Calculated properties

At the r2SCAN level, the C1b MnPtSb(111) surface shows a surface energy of 1.11 J/m².

At the r2SCAN level, the Rb2Au5In3(110) surface (space group No. 72) shows a surface energy of 0.47 J/m².

At the r2SCAN+rVV10 level, the (010) surface of AgCd2InS4 (space group Cm) shows a surface energy of 0.53 J/m².

According to PBEsol, the Nb4AlC2(10-11) surface (space group No. 194) has a surface energy of 2.72 J/m².

According to r2SCAN, the (20-1) surface of Bi2O2(SO3) (space group P1) has a surface energy of 0.41 J/m².

According to r2SCAN, the (112) surface of Fe2MnGa (space group I4/mmm) has a surface energy of 1.57 J/m².

According to r2SCAN, the (211) surface of Ta4Ni2C (space group Fd-3m) (no spin) has a surface energy of 3.11 J/m².

According to r2SCAN+rVV10, the AgCd2AlS4(110) surface (space group No. 121) has a surface energy of 0.65 J/m².

At the r2SCAN level, the (110) surface of MgCuP (space group F-43m) (remark: perhaps lowered by a distortion) shows a surface energy of 0.75 J/m².

At the r2SCAN level, the CaNi4As3(201) surface (space group No. 62) (treated as non-magnetic) shows a surface energy of 0.88 J/m².

According to r2SCAN+rVV10, the CaCuAs(10-12) surface (space group No. 194) has a surface energy of 1.09 J/m².

According to r2SCAN, the HfPdAs(11-20) surface (space group No. 189) has a surface energy of 1.19 J/m².

According to r2SCAN+rVV10, the KBiTe2(10-14) surface (space group No. 166) has a surface energy of 0.30 J/m².

According to r2SCAN+rVV10, the SnI2Br2(11-2) surface (space group No. 15) has a surface energy of 0.11 J/m².

According to r2SCAN+rVV10, the Hg3Te2Br2(312) surface (space group No. 199) (remark: perhaps lowered by a distortion) has a surface energy of 0.40 J/m².

At the r2SCAN level, the (0001) surface of Zr5CuSn3 (space group P63/mcm) shows a surface energy of 1.59 J/m².

According to r2SCAN, the (201) surface of CoTi2S4 (space group C2/m) has a surface energy of 0.56 J/m².

According to r2SCAN, the (103) surface of PdCu3Au4 (space group P4/mmm) has a surface energy of 1.22 J/m².

According to r2SCAN, the (0001) surface of Li2Mg3Si2 (space group R3m) has a surface energy of 0.57 J/m².

At the r2SCAN+rVV10 level, the MgCoNi(001) surface (space group No. 38) shows a surface energy of 1.85 J/m².

At the r2SCAN level, the Sc5Co(001) surface (space group No. 63) shows a surface energy of 1.11 J/m².

According to r2SCAN+rVV10, the PdSe4S2I2(100) surface (space group No. 2) has a surface energy of 0.19 J/m².

At the r2SCAN level, the Zr5Bi(11-23) surface (space group No. 155) shows a surface energy of 1.43 J/m².

According to r2SCAN+rVV10, the ordered CuGaTe1.5S0.5(101) surface (space group No. 5) has a surface energy of 0.53 J/m².